Crystal, Symmetry, Method, Result
As3Ge2PZn2, C2, r2SCAN, average phonon frequency of the Zn atoms 153 cm-1; average phonon frequency of the Ge atoms 193 cm-1; average phonon frequency of the As atoms 183 cm-1; average phonon frequency of the P atoms 304 cm-1
Te3Y, Cmcm, r2SCAN+rVV10, average phonon frequency of the Y atoms 123 cm-1; average phonon frequency of the Te atoms 99 cm-1
BaCuF7Fe, Cc, r2SCAN+U, average phonon frequency of the Ba atoms 90 cm-1; average phonon frequency of the Cu atoms 200 cm-1; average phonon frequency of the Fe atoms 280 cm-1; average phonon frequency of the F atoms 281 cm-1
CrO8RbS2, P-3, r2SCAN+U, average phonon frequency of the Rb atoms 74 cm-1; average phonon frequency of the Cr atoms 313 cm-1; average phonon frequency of the S atoms 689 cm-1; average phonon frequency of the O atoms 521 cm-1
F6In2Si, Fmmm, r2SCAN+rVV10, average phonon frequency of the In atoms 67 cm-1; average phonon frequency of the Si atoms 554 cm-1; average phonon frequency of the F atoms 331 cm-1
BaTiTeO6, P-31c, r2SCAN, average phonon frequency of the Ba atoms 90 cm-1; average phonon frequency of the Ti atoms 315 cm-1; average phonon frequency of the Te atoms 246 cm-1; average phonon frequency of the O atoms 448 cm-1
B2GaO6Sc, R-3, r2SCAN, average phonon frequency of the Sc atoms 269 cm-1; average phonon frequency of the Ga atoms 227 cm-1; average phonon frequency of the B atoms 901 cm-1; average phonon frequency of the O atoms 531 cm-1
CuPSe, Pnma, r2SCAN, centroid of the phonon DOS 195 cm-1; TD derived from the average phonon frequency 374 K; maximum phonon gap width Δω_max 0 cm-1; ZPE 36.2 meV per atom; constant-volume specific heat capacity at 298 K 0.395 kJ/(kg K)
AlC4Ti3, Pm-3m, r2SCAN, average phonon frequency of the Ti atoms 288 cm-1; average phonon frequency of the Al atoms 278 cm-1; average phonon frequency of the C atoms 560 cm-1
GeSb2Te4, R3m, r2SCAN+rVV10, average phonon frequency of the Ge atoms 117 cm-1; average phonon frequency of the Sb atoms 90 cm-1; average phonon frequency of the Te atoms 90 cm-1
Ca3Ga4O9, Cmm2, r2SCAN, average phonon frequency of the Ca atoms 208 cm-1; average phonon frequency of the Ga atoms 251 cm-1; average phonon frequency of the O atoms 443 cm-1
AgRb2Se4V, Fddd, r2SCAN+rVV10, average phonon frequency of the Rb atoms 70 cm-1; average phonon frequency of the Ag atoms 89 cm-1; average phonon frequency of the V atoms 300 cm-1; average phonon frequency of the Se atoms 133 cm-1
P10Si7Sr, P1, r2SCAN, average phonon frequency of the Sr atoms 59 cm-1; average phonon frequency of the Si atoms 351 cm-1; average phonon frequency of the P atoms 292 cm-1
Ca2SnS4, Cmmm, r2SCAN+rVV10, average phonon frequency of the Ca atoms 188 cm-1; average phonon frequency of the Sn atoms 131 cm-1; average phonon frequency of the S atoms 230 cm-1